1. alpha-Al₂O₃ [#167], As dopant on an Al site (AsAl), charge -2, atom: Al with 6 O at 1.85 to 2.23 Å, 2.7 Å from the defect: HSE06 ΔSCF on r2SCAN geometries (remark: such values missed their lab check, which had only other elements) core-level Al 2p binding-energy shift (relative to the perfect crystal) -0.63 eV